Computed values

[r²SCAN] platinum bismuth selenide (Pt3Bi2Se2) [I213], selenium-site phosphorus, sublattice concentration 1/8: mean density of states in a window of roughly ±0.4 eV centred on EF = 0.278 states/eV per atom
[HSE06] intermetallic Nb3V8Mo [P3m1], niobium-site titanium (next to 4 Nb and 12 V), sublattice concentration 1/9: mean density of states in a window of roughly ±0.4 eV centred on EF = 0.585 states/eV per atom
[BEEF-vdW] intermetallic ZrZnInAl [Pmmm], neutral indium-site vacancy, 32-atom simulation cell: mean density of states in a window of roughly ±0.4 eV centred on EF = 0.311 states/eV per atom
[PBEsol] uranium nickel arsenide (UNi2As2) [Cmme]: mean density of states in a window of roughly ±0.4 eV centred on EF = 1.486 states/eV per atom, spin polarization near the Fermi level = 66.78 %, highest spin moment of any atom = 1.986 μ_B
[OFR2] intermetallic Ir5Co9 [P3m1]: mean density of states in a window of roughly ±0.4 eV centred on EF = 1.146 states/eV per atom, spin polarization near the Fermi level = -11.70 %, highest spin moment of any atom = 1.771 μ_B
[HSE12s] intermetallic Cu2Al3 [P-3m1], aluminum-site germanium (6-fold site), sublattice concentration 1/18: mean density of states in a window of roughly ±0.4 eV centred on EF = 0.237 states/eV per atom
[r²SCAN+rVV10+SOC] Ta7Nb [I4/mmm], Zr substituting for Ta (site 1 of 3), 3.57% Zr: mean density of states in a window of roughly ±0.4 eV centred on EF = 1.319 states/eV per atom
[r²SCAN-L] perovskite FeSrO3, oxygen-site phosphorus, sublattice concentration 1/24: mean density of states in a window of roughly ±0.4 eV centred on EF = 0.302 states/eV per atom, total spin moment ms of the cell = 29.21 μ_B, highest spin moment of any atom = 3.595 μ_B
[BEEF-vdW] intermetallic BaCaMg [I4mm], magnesium-site copper, sublattice concentration 1/9: mean density of states in a window of roughly ±0.4 eV centred on EF = 1.101 states/eV per atom
[HSE06] SrHf2N3 [Immm]: mean density of states in a window of roughly ±0.4 eV centred on EF = 0.217 states/eV per atom
[r²SCAN+SOC] hafnium sulfide (Hf2S) [P-3m1]: mean density of states in a window of roughly ±0.4 eV centred on EF = 0.276 states/eV per atom
[BEEF-vdW] Zr3Co2RhCu3Si6 [F222]: mean density of states in a window of roughly ±0.4 eV centred on EF = 0.612 states/eV per atom
[HSE06] barium titanium iron oxide (Ba2TiFeO6) [Fm-3m], neutral titanium-site vacancy, 40-atom simulation cell: mean density of states in a window of roughly ±0.4 eV centred on EF = 0.154 states/eV per atom, spin polarization near the Fermi level = -30.37 %, total spin moment ms of the cell = 12.03 μ_B, highest spin moment of any atom = 2.991 μ_B
[SOGGA11] intermetallic LaAg9Zn3 [P-1]: mean density of states in a window of roughly ±0.4 eV centred on EF = 0.420 states/eV per atom
[r²SCAN] Ti2ZnN [P63/mmc]: mean density of states in a window of roughly ±0.4 eV centred on EF = 0.495 states/eV per atom
[PBEsol] tantalum niobium carbide (TaNb4C5) [R-3m]: mean density of states in a window of roughly ±0.4 eV centred on EF = 0.352 states/eV per atom
[r²SCAN] intermetallic CuNiAl12 [R-3]: mean density of states in a window of roughly ±0.4 eV centred on EF = 0.377 states/eV per atom, enthalpy of mixing ΔH_mix from the R-3 end members NiAl6 and CuAl6 = -0.193 meV atom⁻¹
[PBEsol] calcium copper selenide (Ca4CuSe5) [Immm]: mean density of states in a window of roughly ±0.4 eV centred on EF = 0.413 states/eV per atom
[r²SCAN] intermetallic LaYGa2 [P4/mmm], gallium-site tin, sublattice concentration 1/16: mean density of states in a window of roughly ±0.4 eV centred on EF = 0.492 states/eV per atom
[LDA] hafnium titanium palladium antimonide (Hf4Ti2PdSb) [Pm]: mean density of states in a window of roughly ±0.4 eV centred on EF = 0.962 states/eV per atom, enthalpy of mixing ΔH_mix from the Pm-3 end members Ti6PdSb and Hf6PdSb = 17.16 meV atom⁻¹
[PBEsol] zirconium gold germanide (Zr2AuGe2) [P4/mbm], zirconium-site scandium, sublattice concentration 1/12: mean density of states in a window of roughly ±0.4 eV centred on EF = 0.399 states/eV per atom
[r²SCAN-L] intermetallic W2NiCuAl4 [Pmmm]: mean density of states in a window of roughly ±0.4 eV centred on EF = 0.459 states/eV per atom
[PBEsol] Ti2Ir2CoCuAl2 [P-4m2]: mean density of states in a window of roughly ±0.4 eV centred on EF = 0.573 states/eV per atom, spin polarization near the Fermi level = 18.74 %, highest spin moment of any atom = 1.030 μ_B
[LDA] 2H-NbSe2, selenium-site sulfur, sublattice concentration 1/16 (remark: doubtful: the cells may differ in a second way, such as a distortion that only some of them made, so their differences needn't come from the stated change): mean density of states in a window of roughly ±0.4 eV centred on EF = 0.691 states/eV per atom
[HSE06] intermetallic Rh4LiSn7 [Imma], dopants far apart: mean density of states in a window of roughly ±0.4 eV centred on EF = 0.330 states/eV per atom
[HSE06] intermetallic MgY4Rh5 [P4/mmm]: mean density of states in a window of roughly ±0.4 eV centred on EF = 0.298 states/eV per atom
[PBEsol] intermetallic Ru3Ir2Co [P-3m1], iridium-site platinum, with 25% platinum: mean density of states in a window of roughly ±0.4 eV centred on EF = 1.133 states/eV per atom, spin polarization near the Fermi level = -4.48 %, total spin moment ms of the cell = 2.158 μ_B, highest spin moment of any atom = 1.207 μ_B
[r²SCAN+D3(BJ)] Ga2Sr3GeSi [C2]: mean density of states in a window of roughly ±0.4 eV centred on EF = 0.269 states/eV per atom
[LDA] intermetallic Ca2MgGa3Al4 [P-4m2]: mean density of states in a window of roughly ±0.4 eV centred on EF = 0.305 states/eV per atom
[PBEsol] yttrium zirconium nitride (Y3Zr2N4) [P-3m1], neutral zirconium-site vacancy, 36-atom simulation cell: mean density of states in a window of roughly ±0.4 eV centred on EF = 0.437 states/eV per atom
[r²SCAN+SOC] yttrium platinum silicide (YPtSi2) [P21/m]: mean density of states in a window of roughly ±0.4 eV centred on EF = 0.307 states/eV per atom
[r²SCAN] intermetallic IrAgCu6 [P4/mmm], silver-site magnesium, sublattice concentration 1/4: mean density of states in a window of roughly ±0.4 eV centred on EF = 0.520 states/eV per atom